Calculated properties

Compound, Space group, Case, Theory, Remark, Result
wurtzite zinc oxide, -, "Se incorporated on the O sublattice, net spin 0 μB at charge +2 and 1 μB at charge +1", HSE06, one vibration describes it poorly; such values missed their lab check, "effective phonon energy at charge +2, +2/+1 configuration coordinate 41 meV; effective phonon energy at charge +1, +2/+1 configuration coordinate 29 meV"
wurtzite GaN, P63mc, "Ca on Ga's site next to P on N's site, net spin 1 μB at charge +2 and 0 μB at charge +1, in a metastable form at charge +2", r²SCAN, it has rearranged away from the named sites; one charge is never the lowest (negative U); one charge would lose its carrier to a band; such values missed their lab check, "effective phonon energy at charge +2, +2/+1 configuration coordinate 25 meV; Franck–Condon energy EFC in final charge state +1, from the ground-state geometry of initial charge state +2 0.60 eV; Huang-Rhys parameter for charge state +1, from the relaxed geometry of charge state +2 16; effective phonon energy at charge +1, +2/+1 configuration coordinate 32 meV; luminescence band width at 0 K for capture of an electron by the defect with charge +2 0.42 eV"
zinc-blende ZnSe, F-43m, "interstitial Se, net spin 1 μB at charge +1 and 0 μB at charge 0", r²SCAN, such values missed their lab check, "effective phonon energy at charge +1, +1/0 configuration coordinate 11 meV; Franck–Condon energy EFC in final charge state 0, from the ground-state geometry of initial charge state +1 0.34 eV; Huang-Rhys parameter for charge state 0, from the relaxed geometry of charge state +1 23; effective phonon energy at charge 0, +1/0 configuration coordinate 13 meV; luminescence band width at 0 K for capture of an electron by the defect with charge +1 0.17 eV"
zinc-blende GaAs, F-43m, "O on As's site next to a vacancy of Ga, net spin 2 μB at charge 0 and 1 μB at charge -1", r²SCAN, such values missed their lab check, "effective phonon energy at charge 0, 0/-1 configuration coordinate 9 meV; Franck–Condon energy EFC in final charge state -1, from the ground-state geometry of initial charge state 0 0.10 eV; Huang-Rhys parameter for charge state -1, from the relaxed geometry of charge state 0 7.5; effective phonon energy at charge -1, 0/-1 configuration coordinate 13 meV; luminescence band width at 0 K for capture of an electron by the defect with charge 0 0.11 eV"
periclase (magnesium oxide), -, "Ni incorporated on the Mg sublattice, net spin 1 μB at charge +1 and 2 μB at charge 0", r²SCAN, such values missed their lab check, "effective phonon energy at charge +1, +1/0 configuration coordinate 59 meV; Franck–Condon energy EFC in final charge state 0, from the ground-state geometry of initial charge state +1 1.37 eV; Huang-Rhys parameter for charge state 0, from the relaxed geometry of charge state +1 20; effective phonon energy at charge 0, +1/0 configuration coordinate 63 meV; luminescence band width at 0 K for capture of an electron by the defect with charge +1 0.76 eV"
hexagonal lanthanum oxide, #164, "N incorporated on the O sublattice, net spin 1 μB at charge +6 and 0 μB at charge +5, in a metastable form at charge +5", HSE06, it has rearranged away from the named sites; one charge is never the lowest (negative U); an unsure charge correction; such values missed their lab check, "effective phonon energy at charge +6, +6/+5 configuration coordinate 31 meV; Franck–Condon energy EFC in final charge state +5, from the ground-state geometry of initial charge state +6 1.73 eV; Huang-Rhys parameter for charge state +5, from the relaxed geometry of charge state +6 46; effective phonon energy at charge +5, +6/+5 configuration coordinate 35 meV; luminescence band width at 0 K for capture of an electron by the defect with charge +6 0.60 eV"